{"compound": "beta-Ga₂O₃", "space_group": "C2/m", "system": "vacancy on O's site, charge state +2, on the three-coordinate oxygen site next to two octahedrally coordinated gallium atoms", "method": "GGA-PBEsol", "remark": "a lower structure may have been missed; this charge state may not be the stable one", "distance from the vacancy site to its 2 nearest Ga neighbors [Å]": 2.21, "minimum vacancy-to-oxygen distance d_min [Å]": 2.52, "distance from the vacancy to the 3rd nearest Ga atom [Å]": 2.81}
{"compound": "ZnInGaO4", "space_group": "R3m", "system": "vacancy on O's site, ordered model, (1 Ga + 3 In)-coordinated O site, charge +2", "method": "r2SCAN meta-GGA", "remark": "a lower structure may have been missed; this charge state may not be the stable one", "minimum vacancy-to-gallium distance d_min [Å]": 2.33, "distance from the vacancy site to its 3 nearest In neighbors [Å]": 2.40, "distance from the vacancy site to its 3 nearest O neighbors [Å]": 2.51}
{"compound": "zinc-blende GaP", "space_group": "F-43m", "system": "vacancy on P's site, in the q = +1 charge state", "method": "r2SCAN meta-GGA", "remark": "a lower structure may have been missed; this charge state may not be the stable one", "distance from the vacancy site to its 2 nearest Ga neighbors [Å]": 2.09, "radial distance r from the vacancy to its 3rd to 4th nearest gallium atoms [Å]": 2.61}